Calculations on tetragonal KLaHf2O6 (space group P4/mmm, No. 123) with PBE (remark: doubtful) yield a hole effective mass (harmonic mean over directions) of 1.595 m0. With rVV10, we obtain for Ge3Si7 (space group Imm2) (+1.5% biaxial strain in the (001) plane) a hole effective mass (harmonic mean over directions) of 0.166 m0. Calculations on trigonal YLuO3 (space group P3m1, No. 156) with SCAN yield a hole effective mass (harmonic mean over directions) of 0.962 m0. With r²SCAN, we obtain for cubic K3Sb (potassium antimonide) (space group Fm-3m, No. 225) (at 2 GPa) (remark: doubtful) a hole effective mass (harmonic mean over directions) of 1.027 m0. With PBE, we obtain for orthorhombic ordered NaTa0.5Nb0.5O3 (space group Pmm2, No. 25) (remark: doubtful) a hole effective mass (harmonic mean over directions) of 1.659 m0. With PBE, we obtain for rhombohedral ScAlO3 (scandium aluminate) (space group R3, No. 146) (remark: doubtful) a hole effective mass (harmonic mean over directions) of 1.308 m0. With GLLB-SC, we obtain for tetragonal ScTaO4 (scandium tantalate) (space group I-4m2, No. 119) a hole effective mass (harmonic mean over directions) of 2.168 m0. With BLYP, we obtain for tetragonal MgAg2SiS4 (space group I-4, No. 82) a hole effective mass (harmonic mean over directions) of 1.193 m0, a GH of 16.57 GPa, a VRH-averaged elastic modulus E of 44.84 GPa, a stiffness matrix element C11 of 67.82 GPa and a stiffness matrix element C12 of 43.82 GPa.